## GaCu2AuTe4 (space group I-42m), Cd substituting for Ga, 1 in 4
DFT-PBEsol results
energy of substitution: 0.51 eV

## Sc4GeC2Bi (space group P-6m2), P substituting for C, 1 in 8
MACE-MPA-0 (machine-learned potential) results
energy of substitution: -1.07 eV